First-principles data

orthorhombic ZnSiN2 in Pna21, (010) surface, 6.2 Å film / LDA / calculated lowest direct band-gap energy E_dir 2.927 eV
TaMoN2 in P-3m1 / PBE / mean atomic volume 10.5 Å³/atom
rhombohedral magnesium hafnate in R3c, no. 161, V_O[0], relative to the pure elements, supercell of 40 atoms / PBEsol (remark: doubtful) / formation energy E_f 6.94 eV
tetragonal lanthanum aluminum germanide in I41md, no. 109 / LDA (remark: doubtful) / density of states within about 0.2 eV of the Fermi energy 0.195 states/eV per atom
rhombohedral antimony arsenide(11-20) surface in R3m, no. 160, 14.2-Å-thick slab / PBEsol / specific surface energy 0.52 J m-2
ScCu2InO4 in C2/m, (010) surface, 4.9 Å film / PBEsol+U (remark: doubtful: it includes the strain energy of another functional's geometry) / specific surface energy 1.20 J m-2
hawleyite (cadmium sulfide), (110) face, 16.7-Å-thick slab / PBE / IP 5.99 eV; vs measured: CdS (phase not stated): ionisation energy 6.7 eV (single crystal, (110) face, 1x1 surface)
IrCuAl2 in P4/mmm / PBE / density of states within about 0.2 eV of the Fermi energy 0.265 states/eV per atom / ⟨v_F⟩ 7.152 10⁵ m/s
Ge5Si in P3m1 / HSE06 / calculated widest gap in the density of states around E_F 1.092 eV / calculated energy gap between occupied and unoccupied states 1.092 eV
orthorhombic AuNaPb(110) surface in Fmmm, no. 69, 9.8-Å-thick slab / optB88-vdW (remark: doubtful: it includes the strain energy of another functional's geometry) / specific surface energy 0.41 J m-2
rhombohedral AlInO6Sc2 in R3, no. 146 / HSEsol / calculated widest gap in the density of states around E_F 5.516 eV / calculated energy gap between occupied and unoccupied states 5.516 eV
Li2TaNbO6 in R3, neutral Li-on-Nb antisite, 40-atom cell, from the pure elements / PET-OMat-S (machine-learned potential) / formation energy E_f 11.21 eV
B11 CuTi(100) surface, 9.4-Å-thick slab / RPBE / density of states within about 0.2 eV of the Fermi energy 0.915 states/eV per atom
cubic TaTi(110) surface in Pm-3m, no. 221, 4.6-Å-thick slab / PBE / specific surface energy 1.90 J m-2
Cs3BrI2 in P4/mmm, (110) surface, 9.4 Å film / LDA (remark: doubtful: it includes the strain energy of another functional's geometry) / specific surface energy 0.19 J m-2
tetragonal bismuth oxyselenide in I4/mmm, no. 139, V_Bi[0], relative to the pure elements, supercell of 25 atoms / r²SCAN / formation energy E_f 4.46 eV
Hf3SeS5, sheet / PBE / IP 6.22 eV
CrB-type calcium monosilicide(001) surface, 7.7-Å-thick slab / PBEsol / density of states within about 0.2 eV of the Fermi energy 0.478 states/eV per atom
rhombohedral AlGaO3 in R3c, no. 161 / PBEsol+D3(BJ) / mean atomic volume 9.2 Å³/atom
cuprostibite (dicopper antimonide), Co_Cu (12-fold site), -1.5% (001) epitaxial strain, dopant fraction 1/16 / r2SCAN+rVV10 (remark: doubtful) / total magnetization of the cell 1.24 μB / highest spin moment of any atom 1.329 μB
orthorhombic MoSeTe in Pnma, no. 62, two-dimensional (2D) nanosheet, 3-layer stack / r2SCAN+D3(BJ) / calculated energy gap 1.10 eV
anti-K2NiF4-type OSb2Sr4, Bi_Sr (14-fold site), x_Bi = 12.5% / PBEsol / lattice parameter a 4.910 Å / c 17.12 Å / ⟨d⟩ from the doped site to its 2 NNs 2.445 Å / relative change in volume per atom -1.073 %
orthorhombic Nb2SbTa in Ama2, no. 40 / LAK / formation energy -0.27 eV atom⁻¹
monoclinic InN6Sc5 in C2/m, no. 12, S_N (next to 1 In and 5 Sc), sublattice concentration 1/12 / PET-OMAD-S (machine-learned potential) / energy of substitution 1.18 eV
tetragonal AsIn3P2 in I-4m2, no. 119 / PBE / lattice parameter a 4.260 Å / c 18.04 Å
NbRu2Al in P4/mmm, (110) surface, 8.7 Å film / LDA / specific surface energy 2.58 J m-2
trigonal SSeW in P3m1, no. 156, two-dimensional (2D) nanosheet, layer number N = 1 / PBE+D3(BJ) / formation energy -0.63 eV atom⁻¹
beta-cobalt aluminide(110) surface, 4.0-Å-thick slab / PBE / specific surface energy 2.27 J m-2
trigonal Hf2SSe2Te in P3m1, no. 156 / PBE+D3(BJ) / formation energy -1.28 eV atom⁻¹
InFe3O6 in R3, Hg substituting for In, 1 in 4 / optB88-vdW (remark: doubtful: the moment doesn't fit the electron count, so bands are partly filled on this k-mesh) / total magnetization of the cell 16.73 μB / highest spin moment of any atom 3.734 μB
tetragonal N2TiZr in P4/mmm, no. 123 / PBE / lattice parameter a 3.148 Å / c 4.440 Å
zinc blende aluminum phosphide / PW91 / calculated widest gap in the density of states around E_F 1.647 eV / calculated energy gap between occupied and unoccupied states 1.647 eV; vs measured: band gap 2.45 eV (300 K, indirect)